We ran SevenNet-0 (machine-learned potential) on Ta substituting for Pt in B20 PtAl (space group P2_13) (1 out of 32) and found that its substitutional energy is 2.08 eV.
We ran DFT-r2SCAN on Se substituting for Sb (site 2 of 3) in In4Ga3Sb7 (space group R3) (1 out of 14) (remark: doubtful) and found that its substitutional energy is -0.28 eV.
When P substituting for Ge (next to 1 Ge and 3 Si) in SnGeSi4 (space group P3m1) (1 out of 6) is calculated with DFT-HSE06, the substitutional energy is 0.82 eV.
We ran SevenNet-l3i5 (machine-learned potential) on Pt substituting for Zn in chalcopyrite ZnSnAs2 (space group I-42d) (1 in 8) and found that its substitutional energy is 0.57 eV.